Computed values

When a pair made of substitutional nitrogen on the arsenic site and substitutional selenium on the arsenic site (N_As–Se_As) in GaAs (q = 0, S = 1/2, approximate Cs symmetry) is calculated with DD-PBE0 on HSE06 geometries (remark: this charge is never the stable one; the cell is far too small for this state), the net spin on all the As atoms is 0.39 electrons, the net spin on all the Ga atoms is 0.54 electrons, the net spin on all the N atoms is 0.06 electrons and the net spin on all the Se atoms is 0.02 electrons.
When a C atom (bonded to 3 H and C; one of 2 alike) of intact adsorbed acetylacetone (enol) on surface-fluorinated (-111)-oriented monoclinic HfO2 (fluorine areal density 18.3 nm⁻²) (surface coverage 0.76 nm⁻²) is calculated with HSE06 ΔSCF on r2SCAN+rVV10 geometries (remark: not checked against measurements; the surface is metastable, as it has a lower form; a bond of the surface opens), the core-level C 1s binding-energy shift (relative to C bonded to 3 H and C in gaseous Hacac, a mean over 2 such atoms) is 1.34 eV.
When the gas-phase addition of Si2H6 to VOCl3 to form V(SiH3O)(SiH3)Cl3 is calculated with PBE0-D3(BJ)//ωB97X-D3(BJ) (remark: not checked against measurements), the activation enthalpy at 298 K (from separated reactants, singlet path) is 106.7 kJ/mol.
We ran PBEsol on a single Pd adatom at a step running parallel to the close-packed rows of Pd(100) and found that its energy at the step's foot relative to the terrace is -0.347 eV.
We ran HSE06 (relaxed in HSE06) + transition-state theory with r2SCAN prefactors on an interstitially incorporated O2 molecule in amorphous gallium-zinc oxide (Ga:Zn molar ratio of 5:1) (mean of void-adjacent sites) (remark: a learned potential made the glass; not checked against measurements; it may sooner change its charge at most sites; a lower hop is often missed; one hop doesn't show how mobile it is) and found that its log10 of the lowest-barrier hop's rate per second (charge 0, O2 moves to another place, at 100 °C) is -12.1, its log10 of the lowest-barrier hop's rate per second (charge 0, O2 moves to another place, at 250 °C) is -5.0 and its log10 of the lowest-barrier hop's rate per second (charge 0, O2 moves to another place, at 400 °C) is -1.2.
When Zr on Al's site next to Zr on Al's site in wurtzite AlN [P63mc] (charge +1, spin 1/2, about Cs symmetry, nucleus: Al with 4 N at 1.85 to 1.90 Å, 3.25 Å from the atom with the most spin) is calculated with DD-PBE0 on HSE06 geometries, the quadrupole coupling eQVzz/h of ²⁷Al is -3.63 MHz and the net spin on the atom (in its Voronoi cell) is 0.006 electrons.
When Pca2₁ Hf0.5Zr0.5O2 with La on 12.5% and Mo on 6.25% of the cation sites (zero stress, single Hf13Zr13La4Mo2O64 SQS, homogeneous polarization switching via Pbcm, O ions crossing the cation planes) is calculated with r2SCAN (remark: not checked against measurements), the switching barrier is 168.3 meV per formula unit, the energy of the reversed state relative to the start, with the dopants left in place is 2.2 meV per formula unit and the spontaneous polarization (half the charge switched along c) is 77.0 μC/cm².
We ran r2SCAN+rVV10 on SiH2Cl2 adsorbed on H-terminated diamond(111) (one H per surface C) (molecular adsorption, coverage 1.14 nm⁻²) and found that its deformation energy of the surface is 0.00 eV, its deformation energy of the adsorbate is 0.00 eV, its interaction energy of the deformed adsorbate and surface is -0.29 eV, its nonlocal dispersion term of the adsorption energy is -0.23 eV, its zero-point energy change on adsorption is 0.01 eV and its highest harmonic wavenumber of the adsorbate is 2275 cm-1.
When an F atom (bonded to Ge of the surface) of reacted XeF2 (split into Xe (with no bond to the surface) and 2 × F (on Ge)) on OH/H-terminated Ge(100)-(2×1) (one of each per dimer, all OH on the same side of the dimer row) (surface coverage 0.78 nm⁻²) is calculated with r2SCAN+rVV10 (remark: other products may be lower), the bond length F-Ge (to the surface) is 1.79 Å and the height above the adsorbate-free surface's top heavy atom is -1.0 Å.
We ran r2SCAN on V2AlC [P63/mmc] (MAX-phase structure, in shear on (10-10) along [-12-10], other stresses relaxed) and found that its strain energy (at 1.4% shear strain) is 0.9 meV/atom, its strain energy (at 3.5% shear strain) is 5.9 meV/atom, its strain energy (at 7% shear strain) is 23.2 meV/atom, its strain energy (at 10.5% shear strain) is 51.8 meV/atom, its strain energy (at 14% shear strain) is 91.6 meV/atom and its strain energy (at 17.5% shear strain) is 141.2 meV/atom.
We ran LAK on r2SCAN geometries on a Ga atom (neighbours O at 1.83, 1.83 and 1.91 Å; nearest metal Ga at 2.68 Å; 4.28 Å from the defect) with the most spin in its sphere at an O vacancy holding one H (charge 0; as H on metal; the missing O was bonded to 4 Ga; nearest metals Ga at 1.7 Å, Ga at 2.0 Å, Ga at 2.1 Å, Ga at 2.1 Å and Ga at 3.3 Å) in amorphous InGaO_x (In/Ga = 1/2) (remark: a learned potential made the glass; this form is never the stable one in HSE06) and found that its net s spin on the atom (in its PAW sphere) is 0.083 electrons, its net p spin on the atom (in its PAW sphere) is 0.099 electrons and its net d spin on the atom (in its PAW sphere) is 0.017 electrons.
We ran r2SCAN on the (11-20) surface of Ni2Al3 [P-3m1] (Strukturbericht D5_13, 16.0 Å thick slab relaxed with a 1×1 lateral cell, both sides exposing Ni and Al, separation across a 2.00 Å interplanar gap, Al atom 2.05 Å below the surface atom) and found that its outward displacement from the bulk site is -0.01 Å, its lateral displacement from the bulk site is 0.00 Å, its Bader charge is 1.86 e and its shortest Al-Ni distance is 2.357 Å.
We ran r2SCAN on α-Ga2O3 (R-3c) with F on 1.04% of the O sites (6.5×10²⁰ cm⁻³) (periodic array of neutral dopants, at the undoped r2SCAN lattice) (remark: not checked against measurements) and found that its mean linear lattice strain if the cell were freed is 0.180 %, its lattice strain along c if the cell were freed is 0.167 %, its lattice strain perpendicular to c if the cell were freed is 0.186 %, its linear lattice strain per dopant density is 2.77 Å³ and its theoretical change in the band gap from the dopants' lattice strain alone is -0.061 eV.
We ran rev-vdW-DF2 on the band of the C-H stretch of CH bonded to two C (4 modes per cell) at the reacting site after the step RuCp2 → Ru(C5H5)* + C5H5* on bare Al(111) (1.1 nm² cell) (remark: such values missed their lab check in r2SCAN+rVV10; the product may have lower forms) and found that its harmonic wavenumber (intensity-weighted mean) is 3117 cm-1.
We ran HSE06 on Tc on Ga's site in wurtzite GaN [P63mc] (charge +1, spin 1/2, about Cs symmetry, nucleus: Ga with 4 N at 1.93 to 1.98 Å, 3.15 Å from the atom with the most spin, mean of 4 alike) and found that its quadrupole coupling eQVzz/h of ⁶⁹Ga is 14.8 MHz, its field-gradient asymmetry η is 0.39, its net spin on the atom (in its Voronoi cell) is 0.003 electrons, its net s spin on the atom (in its PAW sphere) is 0.001 electrons and its net p spin on the atom (in its PAW sphere) is 0.003 electrons.
When polar orthorhombic (Pca21) Hf0.5Zr0.5O2 (+1% biaxial strain relative to the polar phase's (011) plane, lowest-energy orientation for this phase, one Hf16Zr16O64 SQS cell) is calculated with r2SCAN+rVV10, the volume per cation site is 33.90 Å³ and the mean in-plane stress (positive if tensile) is 3.7 GPa.
We ran r2SCAN on HSE06 geometries on a pair made of substitutional hafnium on the aluminum site and substitutional hafnium on the aluminum site (Hf_Al–Hf_Al) in theta-Al2O3 (charge +1, spin 1/2, on the Al site with 6 O at a mean 1.93 Å and the Al site with 6 O at a mean 1.93 Å, about Cs symmetry, nucleus: Al with 4 O at 1.74 to 1.78 Å, 3.28 Å from the atom with the most spin, mean of 2 alike) (remark: the isotropic part lacks core polarization) and found that its isotropic ²⁷Al hyperfine coupling a is 7.71 MHz and its axial ²⁷Al hyperfine coupling b (A∥ = a + 2b) is 0.71 MHz.
When HfO2:Sc,P (9.38 and 9.38 cat%, respectively) in the monoclinic P21/c phase (zero external stress, random alloy modelled by one Hf26Sc3P3O64 SQS) is calculated with HSE06 on r2SCAN+rVV10 geometries (remark: not checked against measurements), the highest filled level relative to the polar Pca21 phase's (aligned at the anions) is -0.40 eV and the lowest empty level relative to the polar Pca21 phase's (aligned at the anions) is -0.36 eV.
We ran rev-vdW-DF2 on the reaction N2* → 2 N* on Si-precovered (15.6 nm⁻²), Si-terminated NbSi2(10-12) (1.53 nm² surface supercell) (remark: this method missed its lab check on clean surfaces' barriers; the surface itself rearranges; the layer rearranges into a lower form than its reference; an adsorbed state may be short-lived; the layer has a lower arrangement that the search missed; the barrier may be far too high, as the path may not begin at the reactant's lowest pose; the layer is metastable) and found that its activation barrier from the adsorbed reactant is 1.42 eV.
When tetragonal (P42/nmc) Hf0.5Zr0.5O2 with Ca on 6.25% of the cation sites and Ta on 12.5% of the cation sites (stress-free, one quasi-random Hf13Zr13Ta4Ca2O64 cell) is calculated with PBEsol (remark: the same calculation in r2SCAN+rVV10 missed its lab check; the tetragonal cell is distorted, and is tetragonal only on average), the energy relative to the polar Pca21 phase is 30.7 meV per formula unit.
We ran PBEsol on a cluster of 5 Al atoms on the bare RuAl(110) surface (most favorable stacked or standing-up configuration) and found that its shortest Al-Al distance within the cluster is 2.54 Å, its shortest distance to a surface Ru atom is 2.38 Å, its net Bader charge on the cluster is 3.58 e, its net Hirshfeld spin moment on the cluster is 0.0 μB and its adhesion energy against the free cluster frozen in this shape (positive if bound) is 13.43 eV.
When the reaction MoHCp(CO)3* → MoH(CO)3* + (Cp)* on Mo(110) precovered with 11.4 O per nm² (1.75 nm² surface supercell) is calculated with harmonic transition-state theory on rev-vdW-DF2 (remark: this method missed its lab check on clean surfaces' barriers; the layer has a lower arrangement that the search missed; the barrier may be far too high, as the path may not begin at the reactant's lowest pose; the layer rearranges into a higher form than its reference, and a lower one may exist; DFT didn't follow the whole path; may be too fast, as any rise to the separated fragments isn't counted), the log10 of the reaction probability per collision from the gas (300 °C, if the layer doesn't block it) is -17.8.
When the band of the Si-O stretch of OH bonded to Si (mixed with the motion of the slab's own bonds; the lower in wavenumber of 2 such; 4 modes per cell) at the reacting site before the step O-H* + SiMe2(NMe2)2 → O-SiMe(NMe2)2* + CH4 on amorphous SiO2 surface model (OH coverage = 4.1 nm⁻²) (1.5 nm² supercell) is calculated with r2SCAN+rVV10 (remark: such values missed their lab check in r2SCAN+rVV10; one small patch, and a learned potential made the glass), the harmonic wavenumber of the band's lowest mode is 917 cm-1, the harmonic wavenumber of the band's highest mode is 998 cm-1, the harmonic wavenumber (as seen by a field normal to the surface) is 992 cm-1 and the harmonic wavenumber (as seen by a field parallel to the surface) is 952 cm-1.
When an O atom (bonded to 4 Zn at 1.93 to 2.07 Å) (the lower in coupling of 2 such) in amorphous InZnO_x (In/Zn = 1/3) (quenched, defect-free, sample ID 5) is calculated with r2SCAN with semicore states (remark: such values missed their lab check; a learned potential made the glass), the quadrupole coupling C_Q of ¹⁷O is -1.74 MHz.